DFT results

| Compound | Space group | Case | Theory | Remark | Result |
|---|---|---|---|---|---|
| tantalum hemicarbide | P-3m1 | vacancy-mediated W diffusion, replacing tantalum, with a tantalum-site vacancy as its partner | r²SCAN | this method missed its lab check | activation energy of diffusion at a fixed vacancy concentration 3.67 eV |
| a-Ga-Zn-O (cation ratio Ga:Zn = 1:5) | - | Zn atom (bonded to 4 O; 2.47 Å from the defect) at interstitial H (charge +1; as a hydroxyl; nearest metals Zn at 2.3 Å, Zn at 2.4 Å, Zn at 2.5 Å, Zn at 2.7 Å and Zn at 3.0 Å) | r²SCAN | such values missed their lab check; a learned potential made the glass | quadrupole coupling C_Q of ⁶⁷Zn 23.8 MHz; field-gradient asymmetry η 0.85 |
| (CH3)3CN adsorbed on the Si-terminated (112) surface of tetragonal MoSi2 | - | - | optB88-vdW//rev-vdW-DF2 | the same calculation in rev-vdW-DF2 missed its lab check | formation energy (against CH4(g), NH3(g) and H2(g)) 1.59 eV |
| YPd2Si2 | I4/mmm | after r2SCAN structural relaxation | r²SCAN with spin–orbit coupling + Boltzmann transport with a constant mean free path | not checked against measurements | transverse orbital magnetoresistance Δρ/ρ (averaged over three axes, with field times mean free path at 100 T nm) 0.67 %; transverse orbital magnetoresistance Δρ/ρ (averaged over three axes, with field times mean free path at 1000 T nm) 23 %; longitudinal orbital magnetoresistance Δρ/ρ (averaged over three axes, with field times mean free path at 100 T nm) 0.25 %; longitudinal orbital magnetoresistance Δρ/ρ (averaged over three axes, with field times mean free path at 1000 T nm) 11 % |
| amorphous Al2O3 with 7.2 OH per nm², carrying the product of O-H* + Ru(PhEt)(Et-chd) → O-Ru(PhEt)(Et-chd·H)* | - | reaction Ru(PhEt)(Et-chd·H)* + H2 → RuH(PhEt)* + Et-chd·H2, 1.11 nm² cell | optB88-vdW//r²SCAN+rVV10 | not checked against measurements; one patch of a glass that a learned potential made; the slab has a lower form | reaction energy (from the separated reactants to the adsorbed products) -1.03 eV; reaction energy (from the separated reactants to the separated products) -0.73 eV; desorption energy of the gaseous product 0.30 eV |
| GaEt3 adsorbed on bare Si(100), with buckled dimers (p(2×2)) | - | coverage 0.85 per nm², intact | RPBE-D3//r²SCAN+rVV10 | the same calculation in r2SCAN+rVV10 missed its lab check; at best metastable, as a reacted form is lower in r2SCAN+rVV10 | adsorption energy (negative if bound) -1.03 eV |
| hydrogen interstitial (H_i) in a-In-Ga-Zn-O with In:Ga:Zn = 3:1:1 | - | averaged across samples | r²SCAN | a learned potential made the glass; not checked against measurements; the RPA puts such levels lower in energy; some of its traps are shallow in r2SCAN, and may ionise in a larger cell | transition level below conduction band (+1/-1, between each charge's most stable site) -0.93 eV |
| the gas-phase dissociation GeF3Cl⁺ → GeF2Cl⁺ + F | - | - | ωB97M-V//ωB97X-D3(BJ) | not checked against measurements | dissociation energy at 0 K 1.92 eV |
| oxygen interstitial (O_i) in amorphous In-Zn oxide with In:Zn = 2:1 | - | site geometry at q = 0: peroxide, O(1)–In 2.20, 2.26 Å, O(2)–In 2.18, 2.26, 2.31 Å | HSE06 (relaxed in HSE06) | a learned potential made the glass; not checked against measurements, and a related check on crystals missed; one site in one model; the glass itself moved as HSE06 relaxed it | transition level below conduction band (0/-1) 0.25 eV; transition level above valence band (0/-1) 1.69 eV |
| neutral Pt atom interacting with a second neutral Pt atom in vacuum | - | lowest state found, head-on (180° c.m. scattering), c.m. energies | scalar-relativistic Hartree-Fock | not checked against measurements; lacks spin-orbit coupling, which matters here | distance of closest approach (at 1 eV) 2.115 Å; distance of closest approach (at 3 eV) 1.973 Å; distance of closest approach (at 10 eV) 1.756 Å; distance of closest approach (at 30 eV) 1.529 Å; distance of closest approach (at 100 eV) 1.260 Å |
| gaseous InMe2(NC4H8) | - | name: dimethyl(pyrrolidino)indium | ωB97M-V//ωB97X-D3(BJ) | - | change in the cation's energy on relaxing from the neutral's geometry -0.66 eV |
| rhombohedral Bi2Te3 | R-3m | As on Bi's site, with the pure elements as reservoirs | rev-vdW-DF2 with HSE06 band edges | not checked against measurements | formation energy with Fermi level in mid gap 0.63 eV; most stable charge with Fermi level in mid gap 0.00 e |
| gaseous GaC12H25N2 in the saturated vapor over solid Ga2(C8H15N2)2(Et)4 (C8H15N2 has SMILES CCC(C)N=C1CCC[N-]1) | - | P21/c molecular solid, 2 f.u. in each primitive cell, hypothetical packing borrowed from the analogous aluminum compound | PBE0-D4//rev-vdW-DF2 | the same calculation in rev-vdW-DF2 missed its lab check on differences between like compounds; melting and decomposition are ignored; this method overstates metal-organics' vapor pressures, on average over tenfold | mole fraction (at the temperature where the vapor pressure is 1 Torr) 1 |
| MgO | Fm-3m | Bi on Mg's site, charge +1, no free-carrier scattering, 1e20 defects/cm³ | HSE06 (partly with r²SCAN force constants) + T-matrix and Boltzmann transport | the same calculation in r2SCAN missed its lab check on dopants that give free carriers; the defect's scattering is probably a little low | lattice thermal conductivity at 300 K (with only the defect's force-constant change) 40.7 W/(m K) |
| H2(ads) on (Al,Ni)-terminated NiAl(110) with Cl preadsorbed at 7.5 nm⁻² | - | simulation cell of 0.94 nm² in the surface plane | RPBE//rev-vdW-DF2 | the same calculation in rev-vdW-DF2 missed its lab check on clean surfaces; it binds differently on the clean surface | change in adsorption energy from the clean surface (positive if weaker) 0.05 eV |
| F-43m InAs containing 5.6×10²⁰ cm⁻³ of Ge_In defects (3.12% of In sites) | - | neutral dopants in a periodic supercell, lattice constants fixed at the undoped r2SCAN+rVV10 values, without SOC | LAK on r²SCAN geometries | not checked against measurements | number of free electrons per dopant 1 |
| silicon carbide | P63mc | 4H, (11-22)[11-2-3] shear, all other stress components relaxed | r²SCAN | - | volume change (at 35% shear strain) -10.6 % |
| amorphous form of InGaZnO4 | - | Ga atom (neighbours O at 1.89, 1.90, 1.95, 2.02 and 2.03 Å; nearest metal Zn at 2.86 Å; 3.19 Å from the defect) at interstitial H (charge +1; as a hydroxyl; nearest metals Ga at 2.6 Å, In at 2.6 Å, Zn at 2.6 Å, Zn at 2.9 Å and Ga at 3.2 Å) | r²SCAN | not checked against measurements; a learned potential made the glass; includes a lasting rearrangement of the glass; without the cell's charged background, about 0.2 eV higher per unit of positive charge; with the core hole its sign may differ | initial-state Ga 1s binding-energy shift (relative to its element's mean in the defect-free film) -0.07 eV; initial-state Ga 1s binding-energy shift (relative to the same atom without the defect) -0.71 eV |
| α-quartz silica | P3221 | Cr_i diffusion, path: the lowest for long-range travel along one line, charge 0 | GGA-PBEsol | a rival form or path lies close; the supercell may bias an open shell's anisotropy; not checked against measurements | slope of the migration barrier with tensile biaxial strain in the (001) plane -14 meV/%; slope of the migration barrier with tensile strain under uniaxial stress along [100] (minimum over orientations) -10 meV/%; slope of the migration barrier with tensile strain under uniaxial stress along [100] (maximum over orientations) 1 meV/% |
| adsorbate-free Rh(111) | - | surface Rh atom (bonded to 9 Rh, and to N of the adsorbate; 0.1 Å above the adsorbate-free surface's top heavy atom; one of 3 alike) beside adsorbed atomic N, at a coverage of 1.01/nm² | PBEsol ΔSCF on r²SCAN+rVV10 geometries | - | core-level Rh 3d5/2 binding energy (from the Fermi level, calibrated to one measured line) 307.25 eV; core-level Rh 3d5/2 binding-energy shift (relative to the substrate's own line) 0.03 eV |
| clean (100)-oriented TiN surface | - | Ta atom (bonded to 5 N, and to N of the surface) of intact adsorbed Ta(NMe2)5, at a coverage of 0.86/nm² | RPBE ΔSCF on r²SCAN+rVV10 geometries | its lab check passed, but had no case like this; its calibration, in a metal, may not carry over; less sure for a transition metal in a compound | core-level Ta 4f7/2 binding energy (from the Fermi level, calibrated to one measured line) 24.21 eV |
| polar Pca2₁ HfO2 containing In on 18.8% of cation sites together with compensating O-site vacancies on 4.69% of O sites | - | 0 GPa, one Hf26In6O61 quasirandom supercell, lowest of the unconstrained ferroelectric switching paths found, 32 formula units | r²SCAN | not checked against measurements | switching barrier 44.8 meV per formula unit |
| Y substituting for Hf paired with an O vacancy at the 180° domain wall on (100) in polar orthorhombic (Pca2₁) Hf0.5Zr0.5O2 | - | tetragonal distortion pattern reversed, polar layers aligned, cation layers alternating along c, charge state +1, defect pair at (0, 0, 0) and (0.25, -0.25, 0.25) in the nonpolar parent cell, 3-fold coordinated O site, wall area 51 Å² per pair | r²SCAN on r²SCAN+rVV10 geometries | not checked against measurements; uncorrected for its images' field, which can attract the wall | size of its energy difference between the two domains 0.006 eV |
| gas-phase reaction As(NMe2)3 → AsH(NMe2)2 + MeN=CH2 | - | - | PBE0-D3(BJ) | not checked against measurements | reaction enthalpy at 298 K 108.8 kJ/mol; reaction entropy at 298 K and 1 bar 181 J/(mol K) |